DFT results

r2SCAN+rVV10 gives Cs2HfAt6 (space group Fm-3m) an electron density-of-states effective mass of 4.7 m₀, a NC (300 K) of 2.6e+20 per cm³, a gap to the next-higher conduction band of 0.00 eV, a hole effective mass mh* of 0.93 m₀, a valence-band density-of-states effective mass of 3.6 m₀ and a valence band effective density of states Nv at room temperature of 1.7e+20 per cm³.

r2SCAN gives InHf3C2 MAX phase an interband contribution to ε2 at 0.5 eV of 36, an interband contribution to ε2 at 0.75 eV of 30, an interband contribution to ε2 at 1 eV of 21, an interband contribution to ε2 at 1.25 eV of 16, an interband contribution to ε2 at 1.5 eV of 17 and an interband contribution to ε2 at 2 eV of 17.

r2SCAN predicts that CuLaSrSi3 (space group Fmmm, orthorhombic) has a volume-normalised absorption cross-section of a small spherical particle in water over 400–700 nm of 12 μm²/μm³ and a volume-normalised absorption cross-section of a small spherical particle in water over 700–1350 nm of 6.6 μm²/μm³.

r2SCAN gives Zr2Ni2InSb (space group Pm) a dNN(Ni–Sb) of 2.57 Å, a dNN(Zr–Ni) of 2.58 Å and a dNN(Ni–In) of 2.65 Å.

r2SCAN shifted to the HSE06 gap gives glaserite-type Rb3LuP2O8 a long-wavelength limit of the optical refractive index n∞ of 1.63, a high-frequency dielectric constant of 2.66, a n at 589 nm of 1.64, an optical anisotropy Δn in the long-wavelength limit of 0.011, a double refraction for 589 nm light of 0.012 and an Abbe number (νd) of 70.

r2SCAN gives Nb4LaS8 (space group C2/m, monoclinic) an occupation n_5d per La atom of 1.6, an occupation n_4f per La atom of 0.2, a normalized first moment of the occupied La 4f projected density of states about EF of -2.43 eV, an occupation n_4d per Nb atom of 4.0, an occupation n_3p per S atom of 4.5 and a normalized first moment of the occupied S 3p projected density of states about EF of -3.57 eV.

r2SCAN predicts that BaRhAl4 (space group Pmma) has an average Ba Bader charge of 1.14 e, an average Rh Bader charge of -4.43 e and an average Al Bader charge of 0.82 e.

r2SCAN gives HfLiRbS3 (space group Cmcm, orthorhombic) a bulk modulus B of 39 GPa.